| Formula | Space group | Case | Theory | Remark | Result |
|---|---|---|---|---|---|
| NaMgAs | P4/nmm | - | r2SCAN+rVV10 | - | ρ_calc 2.99 g/cm³; formation energy with respect to competing phases -96 meV atom⁻¹; E_coh 2.79 eV per atom |
| Ti₂CaO₄ | I4₁/a | - | r2SCAN+U | - | highest magnetic moment on any atom 0.68 Bohr magnetons; magnetisation μ0M 0.00 T; E(lowest non-FM order) − E(FM) -18.6 meV per magnetic atom |
| GaSrGeH | P3m1 | - | r2SCAN | - | ρ_calc 5.00 g/cm³; formation energy with respect to competing phases -51 meV atom⁻¹; E_coh 3.30 eV per atom |
| Ba₂AsCl | R3̄m | - | the Bethe-Salpeter equation (on r2SCAN's bands) | - | BSE-calculated electron–hole binding energy of the lowest-lying spin-singlet exciton 0.256 eV; first bright exciton energy above S1 7 meV; total oscillator strength per unit volume of the lowest-energy bright exciton 0.67 per nm³; oscillator strength of the first bright exciton along its strongest polarization direction 1.0 per nm³; singlet–triplet energy gap ΔEST 48.5 meV |
| Li₂NaP | P6₃/mmc | - | r2SCAN | - | total magnetic moment per atom 0.00 μB/atom |
| ZnBeSi2O6 | C2 | temperature: 1200 | PET-MAD corrected by r2SCAN, by heating in classical dynamics | - | onset temperature of the first change in average crystal symmetry in MD heating runs using a DFT-corrected machine-learning potential 112 K |
| FeRbF₄ | P4/mbm | - | r2SCAN | - | calculated minimum direct band gap 2.43 eV |
| Cr₃SiN | Cmcm | - | r2SCAN | - | E_f -0.40 eV per atom |
| Mn₁₂F₂₃ | Cmmm | - | r2SCAN+U+rVV10 | - | E_f -2.86 eV per atom |
| Na3LaO3 | P-31m | - | r2SCAN | - | ρ_calc 3.87 g/cm³; E_coh 4.34 eV per atom |
| Au₄LaNaO₈ | I4̄ | - | r2SCAN | - | volume 13.6 A^3/atom |
| CoHg₂Se₃ | P4̄m2 | - | r2SCAN | - | total magnetic moment per atom 0.00 μB/atom |
| VCrP₂S₆ | C2 | - | r2SCAN+rVV10 | the magnetic order is undecided | total magnetic moment per atom 0.00 μB/atom |
| FeLa₂Sb₄ | P4̄2₁m | - | r2SCAN | - | ρ_calc 6.80 g/cm³; E_coh 4.08 eV per atom; total density of states (TDOS) at EF 0.425 per eV per atom |
| FeCdF₄ | C2/c | start: HSE06 | spin-polarised G0W0 from HSE06 | - | E(lowest unoccupied d) − E_CBM (G₀W₀/HSE06) 2.60 eV |
| CsLuInF7 | Amm2 | - | HSE06 | - | E_f -3.37 eV per atom |